Simulation summary

- C interstitial near the interface of SiO$_2$ on the (0001) and (000-1) faces of 4H-SiC, model 3, 0.6 Å into amorphous SiO$_2$ from interface 2, C face (000$\bar{1}$) of 4H-SiC against SiO$_2$, bonded to 1 C + 1 O at charge +2 and to 1 C + 1 H + 1 O + 1 Si at charge -2: DFT (r2SCAN) (remark: one site in one model; one charge is only metastable; includes a wider rearrangement of the stack; the defect moves or rebonds away from this site; the same calculation in HSE06 missed its lab check) trap energy E$_T$ − E$_V$ for the 0/-2 transition, with E$_V$ of 4H-SiC 2.81 eV